Simulation summary

Within r2SCAN with semicore states, an In atom (bonded to 4 O at 2.03 to 2.25 Å) in underdense amorphous InGaZnO₄ of density 4.75 g/cm³ (sample 3, generated by quenching, no defect introduced) (remark: such values missed their lab check, which had only other elements; a learned potential made the glass) is found to have a QCC C_Q for In-115 of 425 MHz.